Formula & Symmetry & System & Method & Largest displacement of a host atom [angstrom] \\
\hline
Hf6FeNi & C2/m & neutral H interstitial, 32-atom cell & r2SCAN & 0.026 \\
Cr7Se8 & C2/m, No. 12 & neutral O in an interstitial position (O_i), simulation box of 30 atoms & PBEsol & 0.696 \\
ScSbTe & I4/mmm, No. 139 & neutral N in an interstitial position (N_i), simulation box of 30 atoms & r2SCAN & 0.513 \\
La6CoZn2 & P-62m, No. 189 & neutral La vacancy (V_La) (14-fold site), simulation box of 27 atoms & r2SCAN & 0.635 \\
AlB7P6As2 & P3m1, No. 156 & neutral B self-interstitial (B_i), simulation box of 48 atoms & r2SCAN & 0.176 \\
K2CuP & Cmcm, No. 63 & neutral Cu vacancy (V_Cu), simulation box of 32 atoms & r2SCAN & 0.204 \\
CrRh2Co & I4/mmm, No. 139 & neutral C in an interstitial position (C_i), simulation box of 32 atoms & r2SCAN & 0.171 \\
Mg6LaCu2 & P4/mmm, No. 123 & neutral Mg vacancy (V_Mg) (site 3 of 3), simulation box of 72 atoms & r2SCAN & 0.145 \\